- beta-Ga₂O₃ (010) (clean surface), surface O atom (bonded to 2 Ga, and to Si of the adsorbate; 0.1 Å above the adsorbate-free surface's top heavy atom) beside reacted trisilylamine (split into H8NSi3 (on Ga and O) and H (on Ga)), surface coverage 0.73 nm⁻²: r2SCAN+rVV10 (remark: the surface is metastable, as it has a lower form; other products may be lower) smallest bonded O–Ga distance 1.98 angstrom, O-Ga bond length (max) 2.10 angstrom, oxygen–silicon bond distance to the adsorbate 1.64 angstrom